Simulation summary

- bare Mo(110), surface Mo atom (bonded to 10 Mo, and to W and Cl of the adsorbate; 0.1 Å above the adsorbate-free surface's top heavy atom; one of 2 alike) beside reacted WOCl4 (split into Cl3OW (on Mo) and Cl (on Mo)), coverage 0.89 per nm²: r²SCAN ΔSCF on r²SCAN+rVV10 geometries (remark: its lab check passed, but had no case like this; other products may be lower) core-level Mo 3d5/2 binding energy (from the Fermi level, calibrated to one measured line) 227.63 eV, core-level Mo 3d5/2 binding-energy shift (relative to the substrate's own line) -0.26 eV, initial-state part of the Mo 3d5/2 shift (relative to the substrate's own line) -0.19 eV, final-state (screening) part of the Mo 3d5/2 shift (relative to the substrate's own line) -0.07 eV